{"compound": "gas-phase dissociative ionization e⁻ + BH2(SMe) → BH(SMe)⁺ + H + 2 e⁻", "method": "PBE0-D3(BJ)//ωB97X-D3(BJ)", "remark": "not checked against measurements", "thermodynamic threshold (T = 0 K) [eV]": 11.50}
{"compound": "the gas-phase dissociative ionization e⁻ + Mo(PF3) → Mo + PF3⁺ + 2 e⁻", "method": "CCSD(T)//ωB97X-D3(BJ)", "remark": "not checked against measurements; a ground state's spin is unsure", "thermodynamic threshold (T = 0 K) [eV]": 11.41}
{"compound": "gas-phase dissociative electron attachment e⁻ + SbMe2(iPr) → SbMe(iPr)⁻ + CH3", "method": "B2GP-PLYP-D3(BJ)//ωB97X-D3(BJ)", "remark": "not checked against measurements", "thermodynamic threshold (T = 0 K) [eV]": 1.55}
{"compound": "the gas-phase dissociative electron attachment e⁻ + Re(NH2) → Re + NH2⁻", "method": "PBE0-D3(BJ)//ωB97X-D3(BJ)", "remark": "not checked against measurements", "thermodynamic threshold (T = 0 K) [eV]": 2.20}
{"compound": "gas-phase dissociative electron attachment e⁻ + GaCl3(NMe3) → GaCl2(NMe3) + Cl⁻", "method": "PBE0-D3(BJ)//ωB97X-D3(BJ)", "remark": "not checked against measurements", "thermodynamic threshold (T = 0 K) [eV]": 0.96}
{"compound": "the gas-phase ion-pair formation e⁻ + Ti(NEt2) → Ti⁻ + NEt2⁺ (rearranged) + e⁻", "method": "B2GP-PLYP-D3(BJ)//ωB97X-D3(BJ)", "remark": "not checked against measurements; a ground state's spin is unsure; an electronic state is unsure", "thermodynamic threshold (T = 0 K) [eV]": 7.91}
{"compound": "the gas-phase dissociative ionization e⁻ + GeCl3(OH) → GeCl3 + OH⁺ + 2 e⁻", "method": "B2GP-PLYP-D3(BJ)//ωB97X-D3(BJ)", "remark": "not checked against measurements", "thermodynamic threshold (T = 0 K) [eV]": 17.08}
{"compound": "the gas-phase dissociative electron attachment e⁻ + Sn(OH)(acac) → Sn(acac) + OH⁻", "system": "acac: acetylacetonato", "method": "PBE0-D3(BJ)//ωB97X-D3(BJ)", "remark": "not checked against measurements", "thermodynamic threshold (T = 0 K) [eV]": 2.35}